First-principles data

skutterudite rhodium triarsenide by revPBE -> stiffness matrix element C33 212 GPa, stiffness matrix element C44 67.9 GPa, stiffness matrix element C66 67.9 GPa
CuAs2O4 [P42/mbc] by AM05 -> stiffness matrix element C33 123 GPa, stiffness matrix element C44 6.2 GPa, stiffness matrix element C66 8.1 GPa
diiron phosphide [P-62m] by PBEsol -> stiffness matrix element C33 397 GPa, stiffness matrix element C44 147 GPa, stiffness matrix element C66 99.6 GPa
wurtzite cadmium sulphide by r2SCAN -> stiffness matrix element C33 93.1 GPa, stiffness matrix element C44 14.9 GPa; vs measured: C33 = 93.9 GPa (hexagonal (6mm), single crystal), C44 = 14.7 GPa (hexagonal, single crystal, 293 K, ultrasonic)
rock-salt lithium hydride by BEEF-vdW -> stiffness matrix element C33 77.6 GPa, stiffness matrix element C44 50.7 GPa, stiffness matrix element C66 50.7 GPa; vs measured: C44 = 46.37 GPa (B1, single crystal, 298 K)
K2Ca(CO3)2 [R-3m] by r²SCAN+D3 -> stiffness matrix element C33 56.8 GPa, stiffness matrix element C44 12.9 GPa, stiffness matrix element C66 45.7 GPa
LaRu4Sb12 [Im-3] by PBE0 -> stiffness matrix element C33 225 GPa, stiffness matrix element C44 42.5 GPa, stiffness matrix element C66 42.5 GPa
diopside (calcium magnesium metasilicate) by revPBE -> stiffness matrix element C33 240 GPa, stiffness matrix element C44 69.2 GPa, stiffness matrix element C66 54.8 GPa